Computed values

crystal  case  method  volume per cation site at the transition state [Å^3]  computed E_gap (at the transition state) [eV]
Zn-doped polar orthorhombic Hf0.5Zr0.5O2 (Pca2₁) with Zn on 3.12% of cation sites and charge-compensating vacancies on 1.56% of O sites  (111) film at -2% biaxial strain, one quasi-random Zr16Hf15ZnO63 cell, uniform polarization reversal with oxygen crossing the cation planes, through Pbcm  r²SCAN+rVV10  32.29  3.8